Computed values

At the r²SCAN+rVV10 level, the M′-fergusonite-structured YTaO$_4$(010)/Re(0001) interface shows a spacing of 2.20 Å.
At the r²SCAN+rVV10 level, the rutile-structured SnO$_2$(100)/Ni(001) interface shows a spacing of 1.34 Å.
According to r²SCAN+rVV10, Re(0001) on TeO2(101) (paratellurite structure) has a spacing of 1.83 Å.
At the r²SCAN+rVV10 level, Pd(111) on BaSO4(001) (baryte structure) shows a spacing of 2.18 Å.